DFT results

According to MEAM (force field), hexagonal MnCo3 in P-6m2, no. 187 has a Voigt–Reuss–Hill shear modulus of 71.26 GPa, an E_VRH of 189.4 GPa, an elastic stiffness c11 of 293.1 GPa, an elastic stiffness c12 of 137.7 GPa, an elastic stiffness c13 of 124.7 GPa and an elastic stiffness c33 of 298.3 GPa. At the SevenNet-0 (machine-learned potential) level, the (10-10) surface of K2AgVCl6 in P-3m1 (11.9 Å film) shows a surface energy σ of 0.1 J/m^2. According to HSE06, tetragonal Sr4Mg3Ag in P4/mmm, no. 123 has a density of states within about 0.2 eV of the Fermi energy of 0.713 states/eV per atom. At the r2SCAN level, the neutral Va(Si) defect in orthorhombic Hf2AlSi2 in Immm, no. 71 (30 atoms per supercell) shows a density of states within about 0.4 eV of the Fermi energy of 0.339 states/eV per atom. According to PBEsol, a neutral Pt-on-Ga antisite in FePt2Ga in I4/mmm (32-atom cell, from the pure elements) has a ΔEf of 0.5 eV. According to TM, the (010) surface of CsZnAs in C2/m (10.4 Å film) has an electron affinity (EA) of 2.2 eV. According to r²SCAN+D3(BJ)-ATM, the S(Te) defect in tetragonal Cu2ZnAlTe4 in I-42m, no. 121 (site fraction 1/16) has a substitution energy E_sub of -0.7 eV. At the r2SCAN level, La4SbTe2Se in P2/m shows a density of states within about 0.4 eV of the Fermi energy of 0.556 states/eV per atom.